Simulation summary

Task: estimate the r2SCAN+rVV10//rev-vdW-DF2 result for the reaction Ir(Me-amd)(CO)2* + H* → Ir(CO)2* + HMe-amd* on Al/Ir-terminated IrAl(110) (HMe-amd: N,N'-dimethylacetamidine, Me-amd: N,N'-dimethylacetamidinate) (remark: the same calculation in rev-vdW-DF2 missed its lab check; the saddle is only one stage's, and another may be higher; DFT didn't follow the whole path).
Answer: ΔE‡ from the separately adsorbed reactants 1.11 eV

Task: estimate the optB88-vdW//r2SCAN+rVV10 result for the reaction WCl5 → WCl4* + Cl* on amorphous SiO2 with 4.1 OH per nm² (1.45 nm² cell) (remark: not checked against measurements; one patch of a glass that a learned potential made; the slab has a lower form).
Answer: energy of the adsorbed products relative to the separated reactants -1.31 eV

Task: estimate the harmonic transition-state theory on RPBE//rev-vdW-DF2 result for the elementary step BF(ads) + H(ads) → HF(ads) + B(ads) on W(110) (remark: only an estimate, as no saddle converged).
Answer: log₁₀(k1/s⁻¹), forward step, per site with θ = 1 for each adsorbed reactant, T = 200 °C -12.7, log₁₀(k1/s⁻¹), forward step, per site with θ = 1 for each adsorbed reactant, T = 300 °C -8.1, log₁₀(k1/s⁻¹), forward step, per site with θ = 1 for each adsorbed reactant, T = 400 °C -4.8 and log10 of the reverse reaction rate per site in s⁻¹ at unit coverages and 300 °C 9.1

Task: estimate the DFT-LDA result for wurtzite-structure ZnO with 25% of its cation sites occupied by Ca ((0001)-oriented film at 0% biaxial strain, single Zn36Ca12O48 special quasirandom structure) (remark: not checked against measurements).
Answer: electromechanical coupling factor kt² 20.2 %